According to r²SCAN molecular dynamics, the recoil ejection of SiH from the surface of Si(100)-(2×1), with one H on each dimer atom (kick 50° from the outward normal at a random open azimuth to the group SiH as a whole, which has 3 Si-Si bonds to the surface and whose Si lies 1.39 Å below the highest atom, 1.18 nm² cell at 0 K, one trajectory after a recoil of 10.14 eV) has an off-normal angle of the SiH2 trajectory as it gets clear of the surface of 78 degrees, a lateral center-of-mass kinetic energy of SiH2 upon detachment from the surface of 1.24 eV, a rotation-vibration kinetic energy of the SiH2 fragment as it breaks free of the surface of 0.37 eV, a slab KE as the SiH2 fragment clears the surface of 0.72 eV and a largest slab-atom displacement at the moment the ejected SiH2 comes clear of 1.89 Å.

According to binary-encounter-Bethe (BEB) theory on Hartree-Fock orbitals with an ωB97M-V threshold, gaseous MnCp(CO)(N2) (name: carbonyl(cyclopentadienyl)(dinitrogen)manganese) (remark: not checked against measurements; a ground state's spin is unsure) has a Maxwellian-averaged ionization rate coefficient at an electron temperature of 2 eV of 8.5e-16 m³/s, a Maxwellian-averaged ionization rate coefficient at an electron temperature of 3 eV of 4.7e-15 m³/s, a Maxwellian-averaged ionization rate coefficient at an electron temperature of 5 eV of 2.4e-14 m³/s and a Maxwellian-averaged ionization rate coefficient at an electron temperature of 10 eV of 1.2e-13 m³/s.

According to HSE06 on r²SCAN geometries, Zr-substituted GaN (P63mc, Ga-site dopant fraction 6.25%, dopant concentration 2.7×10²¹ cm⁻³) (without spin-orbit coupling, periodic arrangement of neutral dopant atoms, undoped bulk r2SCAN cell dimensions) (remark: not checked against measurements; dopant states pin the Fermi level, so the carrier count is an estimate) has a ΔEV on doping (host-core aligned) of -0.140 eV, a retained spectral weight at the valence band maximum (VBM) of 85 %, a projection of the VBM state onto Zr of 0.3 %, an EC(doped) − EC(undoped) with the host cores aligned of -0.201 eV, a spectral weight retained by the conduction band edge of 95 % and a Zr share of the CB edge of 0.9 %.

According to LAK on r²SCAN geometries, Cl_O-substituted α-Ga2O3 (R-3c) at an Cl fraction of 1.04% on the O site, 6.5×10²⁰ cm⁻³ (without spin-orbit coupling, periodic arrangement of neutral dopant atoms, undoped bulk r2SCAN cell dimensions) (remark: not checked against measurements) has a no. of mobile electrons per dopant atom of 1.

At the hybrid DFT (HSE06) level, iron at the gallium position next to nitrogen at the oxygen position in β-gallium oxide (C2/m, no. 12) (charge +1, spin 5/2, on the Ga site with 6 O at a mean 2.00 Å and the O site with 3 Ga at a mean 1.87 Å, about Cs symmetry, nucleus: Ga with 3 O at 1.83 to 1.86 Å and 1 N at 1.96 Å, 3.39 Å from the atom with the most spin, mean of 2 alike) shows a ⁶⁹Ga quadrupolar coupling constant CQ of -21.1 MHz, an asymmetry parameter η of 0.87, a Voronoi spin population of the atom of 0.004 electrons, an integrated s spin density inside the atomic PAW sphere of 0.001 electrons, a l = 1 component of the spin population in the atom's PAW sphere of 0.002 electrons and a d-projected spin magnetization within the atom's PAW sphere of 0.001 electrons.

According to DD-r²SCAN, magnesium at the hafnium position next to tantalum at the hafnium position in HZO (Pc, no. 7) (ordered alloy, ground-state structure in each charge state) (remark: not checked against measurements) has a minimum eigenvalue of the elastic dipole tensor P(q = -1), electron chemical potential at the VBM (positive for a defect that expands the host) of -5.8 eV, a middle eigenvalue of the elastic dipole tensor, charge state -1, EF at the valence band maximum (positive for lattice expansion) of -1.4 eV and a largest elastic dipole eigenvalue at charge -1, Fermi energy at the valence-band maximum (positive if the lattice expands) of -0.5 eV.

At the PBEsol on r²SCAN geometries level, Cu solute in cubic gold (Fm-3m, no. 225) (remark: the same calculation in r2SCAN missed its lab check on differences between solutes) shows a Q_vac (equilibrium, from the most stable site) of 1.29 eV.

At the ωB97X-D3(BJ) level, the transition state of the gas-phase protolysis Al(C2H5)Cl2 + HCl → AlCl3 + C2H6 (singlet path) shows a H-C distance (forming bond) of 1.65 Å and a Mayer bond order of the forming H-C bond of 0.18.

At the HSE06 band edges on the r²SCAN+rVV10 line-up level, a shorted capacitor of polar (Pca21) Hf0.5Zr0.5O2 (001) on Ti-ended TiN(111) and under Al(111) (8 cation planes thick, ordered alloy, rock-salt TiN and fcc Al strained to fit the film, abrupt single-domain model, polarization counted from cubic fluorite, polarized away from the top interface) (remark: this method missed its lab check; the top electrode is strained by up to 6.9%; an electrode reconstructed; the film became distorted at an interface) shows a φBn at the interface where P points from the electrode into the film of 1.72 eV, an n-type Schottky barrier with polarisation pointing towards the interface of 0.80 eV, a depth of the valence-band maximum below the electrode Fermi level (P away from the interface) of 3.99 eV and a p-type Schottky barrier with polarisation pointing towards the interface of 4.91 eV.

At the DFT (r2SCAN) level, an H atom (neighbours Ga at 1.71 Å (which has 4 O), In at 1.97 Å (5 O); nearest O at 2.44 and 2.53 Å) at an O vacancy holding one H (charge +1; as H on metal; the missing O was bonded to 3 In and 1 Ga; nearest metals Ga at 1.9 Å, In at 2.2 Å, In at 2.3 Å, In at 2.7 Å and Zn at 3.0 Å) in amorphous indium gallium zinc oxide with an atomic ratio of In:Ga:Zn = 3:1:2 (remark: such values missed their lab check, which had only other elements; a learned potential made the glass; the sign means little, as η is near 1) shows a ²H NMR quadrupolar coupling parameter C_Q of -0.038 MHz and an electric field gradient asymmetry parameter of 0.97.

At the PBEsol on HSE06 geometries level, scandium at the aluminum position next to titanium at the aluminum position in aluminum nitride (spin-1/2 center with charge 0, near-Cs symmetry) shows a net unpaired spin on all aluminum atoms combined of 0.08 electrons, a net unpaired spin on all nitrogen atoms combined of 0.13 electrons, a net unpaired spin on all scandium atoms combined of 0.07 electrons and a net unpaired spin on all titanium atoms combined of 0.71 electrons.

At the DFT (PBEsol) level, the band of the bend of OH bonded to Si (one mode per cell) at the reacting site after the step O-H* + Hf(NEt2)4 → O-Hf(NEt2)3* + HNEt2 on low-cristobalite SiO2(101) (single-silanol coverage: 4.9 nm⁻²) (simulation cell of 1.6 nm²) (remark: not checked against measurements; the product may have lower forms; rough, from few k-points) shows an IR band intensity per simulation cell (sum over both field directions parallel to the surface) of 23 km/mol.

At the DFT (PBEsol) level, the Cu solute atom at the (111) surface of cubic aluminum (Fm-3m, no. 225) (unreconstructed stepped (332) surface, 13.1 Å wide terraces, close-packed B steps with triangular microfacets, one step-edge Al replaced by Cu every 8.5 Å along the edge) shows a z − z(unrelaxed step edge) of -0.40 Å, a signed horizontal distance from the ideal, unrelaxed step edge (downhill positive) of -0.43 Å and a nearest Cu–Al separation of 2.43 Å.

At the DLPNO-CCSD(T)/CBS//B3LYP-D4 plus ωB97M-V/SMD solvation with no outer waters level, the aqueous equilibrium [MoO3(HPO4)]²⁻ + H3PO4 + H2O ⇌ [MoO2(HPO4)(H2PO4)(OH)(H2O)]²⁻ (ligand, in any protonation state: phosphate) (remark: not checked against measurements, and ωB97M-V/SMD's mean absolute error on binding constants is 9.3 log units) shows a logarithm of the equilibrium constant (log_10 K) at 25 °C of 3.6.

According to DFT (r2SCAN), copper at the niobium position in ζ-niobium pentoxide (remark: the spin is unsure) has a number of unpaired spins in charge state +1 of 1, a number of unpaired spins in charge state -2 of 2, a number of unpaired spins in charge state -3 of 1, a number of unpaired spins in charge state -4 of 0.0, a local magnetic moment on the Cu atom in charge state +1, within its PAW sphere of -0.09 μ_B and a local magnetic moment on the Cu atom in charge state -2, within its PAW sphere of 1.00 μ_B.

According to HSE06 at r²SCAN's lattice, a nitrogen-on-boron antisite defect in cubic boron nitride (charge -1, Cs symmetry, atom: the defect's N, with 2 N as neighbours) has an ωE (stiffest axis, all other atoms clamped) of 889 cm^-1.

At the hybrid DFT (HSE06) level, technetium at the titanium position in rutile titanium dioxide (P4_2/mnm, no. 136) (charge -2, spin 3/2, about Cs symmetry, nucleus: Tc with 6 O at 1.97 to 2.06 Å, part of the defect and with the most spin) (remark: transition-metal guests' couplings missed their lab check; this charge is never the stable one; the orbital term is left out, and may be large) shows a ⁹⁹Tc principal hyperfine coupling constant of smallest magnitude of -163 MHz, a ⁹⁹Tc hyperfine A-tensor eigenvalue with the middle absolute value of -282 MHz, a ⁹⁹Tc hyperfine A-tensor eigenvalue with the largest absolute value of -288 MHz and a ⁹⁹Tc isotropic HFCC from core polarisation alone of -54.1 MHz.

At the HSE06 at r²SCAN's lattice level, N on O's site next to a vacancy of Y in cubic Y2O3 (Ia-3) (charge 0, C1 symmetry) shows a N-O bond distance at the defect site of 1.248 Å.

At the PBEsol at r²SCAN's lattice level, hafnium at the lanthanum position next to interstitial hydrogen in hexagonal lanthanum oxide (charge +2, C1 symmetry, local vibrational mode: the 3rd highest of 3 found about its light atoms, a bend or wag of H across its bond to O) shows a harmonic vibrational wavenumber of 951 cm^-1.

At the DFT (r2SCAN) level, Sn on In's site next to a vacancy of As in CuAu-I ordered InGaAs2 (P-4m2) (In and Ga in alternate (001) planes (the real alloy is mostly random), charge 0, atom: In with 3 As at 2.71 to 2.93 Å, 1 Ga at 2.90 Å and 1 Sn at 3.23 Å, 1.8 Å from the defect) shows an In Bader charge q (ground state) of 0.55 e and an In Bader charge variation ΔQ with respect to the perfect lattice of -0.16 e.

At the HSE06 on r²SCAN geometries level, a Zn atom (bonded to 4 O; 2.92 Å from the defect) at an O vacancy with one H 3.2 Å away (charge -1; as H on metal; the missing O was bonded to 4 Zn; the metals nearest to the vacant site are Zn at 1.5 Å, Zn at 1.6 Å, Zn at 2.0 Å, Zn at 2.7 Å and Zn at 3.2 Å) in amorphous In-Zn oxide (In:Zn = 1:3) (remark: such values missed their lab check; a learned potential made the glass; it may ionize in a larger cell; metals trap two of the electrons, and in HSE06 such forms are almost never as stable as charge +1) shows an electric quadrupole interaction constant C_Q(⁶⁷Zn) of 17.8 MHz.

At the HSE06 (relaxed in HSE06) level, an interstitial O2 molecule in a-GaZnO with Ga:Zn = 1:5 (remark: a learned potential made the glass; not checked against measurements; it may sooner change its charge at most sites; a lower hop is often missed; one hop doesn't show how mobile it is) shows a scatter (one standard deviation) among sites beside voids of the barrier for the easiest single jump of O2 to another position in charge state 0 of 0.45 eV.

According to DFT (r2SCAN), boron at the beryllium position next to boron at the beryllium position in wurtzite beryllium oxide (charge -2, atom: O with 1 B at 1.40 Å and 2 Be at 1.54 to 1.58 Å, 1.4 Å from the defect) (remark: leaves out electrons in basins with no nucleus) has an O Bader charge q (ground state) of -1.68 e and an O Bader charge variation ΔQ with respect to the perfect lattice of 0.04 e.

According to HISS, S on N's site with added H near the interface of SiO2 on the polar faces of GaN (at a depth of 3.9 Å in GaN, measured from interface 1 between its Ga face (0001) and SiO2) (remark: one site in one model; shallow levels aren't counted) has a thermodynamically stable charge state for EF at the GaN valence band maximum of 2 e and a thermodynamically stable charge state at EF = E_CBM in GaN of 0.00 e.

According to DFT (r2SCAN), a suspended (111)-oriented film, 0.64 nm in thickness, of cubic tantalum nitride (Fm-3m, no. 225) (5 atomic layers, Ta-terminated on both sides, T = 300 K, transport along [1-21]) (remark: not checked against measurements) has a ballistic Landauer conductance per width of 5.75 G₀/nm, an area-normalized ballistic conductance of 0.701 ×10¹⁵ S/m², a Sharvin conductance per unit area relative to the bulk value of 0.424 and a conductivity normalised by its bulk value at the same constant τ of 0.198.

According to PBEsol on HSE06 geometries, chromium at the silicon position in orthorhombic disilicon dinitride oxide (Cmc2_1, no. 36) (charge +1, spin 1/2, about C1 symmetry, nucleus: Si with 1 O at 1.61 Å and 3 N at 1.71 to 1.76 Å, 2.97 Å from the atom with the most spin) (remark: the isotropic part lacks core polarization) has a ²⁹Si a_iso of -15.8 MHz and a b(²⁹Si) (A∥ = a + 2b) of -1.45 MHz.

According to rev-vdW-DF2, the reaction Rh(hfac)(a) + O(a) → Rh(CF3C(O)CC(CF3)O)(a) + OH(a) on Rh(100) (hfac: hexafluoroacetylacetonate) (remark: this method missed its lab check; a bond is so stretched that an adsorbate may be little more than its pieces; the barrier may be too low, as DFT didn't follow the whole path) has an Ea relative to separately adsorbed reactants of 1.20 eV.

At the DFT (PBEsol) level, polar orthorhombic (Pca21) ZrO2 with Sn on 6.25% of the cation sites ((001) film at -2% biaxial strain, one quasi-random Zr30Sn2O64 cell, single domain, axis 1 the long one and 3 along the polarization as counted from fluorite) (remark: not checked against measurements) shows a piezoelectric constant e33 of -1.05 C/m2, a piezoelectric constant e31 of -1.10 C/m2, a piezoelectric constant e32 of -1.91 C/m2, a piezoelectric constant e15 of -0.11 C/m2 and a piezoelectric constant e24 of 0.82 C/m2.

At the DFT (r2SCAN) level, a Zn atom (neighbours O at 1.85, 1.90 and 1.94 Å; nearest metal Ga at 2.98 Å; 2.41 Å from the defect) at an O vacancy (charge +2; the missing O was bonded to 2 Ga and 1 Zn; nearest metals Ga at 1.6 Å, Ga at 2.0 Å, Zn at 2.4 Å, Ga at 3.3 Å and Zn at 3.3 Å) in amorphous indium gallium zinc oxide with an atomic ratio of In:Ga:Zn = 1:3:6 (remark: such values missed their lab check; a learned potential made the glass; includes a lasting rearrangement of the glass) shows an electric quadrupole interaction constant C_Q(⁶⁷Zn) of 57.0 MHz and an electric field gradient asymmetry parameter of 0.17.

At the DFT (r2SCAN) level, an O atom (bonded to 1 In and 4 Zn; 3.12 Å from the defect) at an O vacancy with one H 3.8 Å away (charge -1; as H on metal; the missing O was bonded to 1 In, 1 Ga and 2 Zn; the metals nearest to the vacant site are Zn at 1.6 Å, In at 1.6 Å, Zn at 2.1 Å, Zn at 2.4 Å and Ga at 2.9 Å) in amorphous indium gallium zinc oxide with an atomic ratio of In:Ga:Zn = 1:1:4 (remark: such values missed their lab check; a learned potential made the glass; it may ionize in a larger cell; metals trap two of the electrons, and in HSE06 such forms are almost never as stable as charge +1) shows a ¹⁷O quadrupolar coupling constant C_Q of -2.50 MHz and an electric field gradient asymmetry parameter of 0.26.

According to PBEsol ΔSCF on r²SCAN geometries, carbon at the phosphorus position next to tin at the indium position in indium phosphide (charge 0, atom: Sn with 1 C at 2.18 Å and 3 P at 2.57 Å, part of the defect) (remark: such values missed their lab check, which had only other elements; one k-point can split like atoms by about 0.3 eV) has a ΔEB(Sn 3d) relative to Sn_In (q = +1) of -0.41 eV.

At the ωB97X-D3(BJ) level, the product complex of the gas-phase ligand exchange Ni(dmap)2 + AlH3 → NiH(dmap) + AlH2(dmap) (singlet; dmap: 1-dimethylamino-2-propoxide) (remark: spin-contaminated) shows an entropy change from the isolated reactants at 298 K and 1 bar of -158.8 J/(mol K), a r(Ni–Al) for the extra bond linking the two reactants of 2.47 Å, a Mayer bond order for the additional inter-reactant Ni-Al bond of 0.31, a r(Ni–H) for the extra bond linking the two reactants of 1.51 Å, a Mayer bond order for the additional inter-reactant Ni-H bond of 0.60 and a r(O–Al) for the extra bond linking the two reactants of 1.84 Å.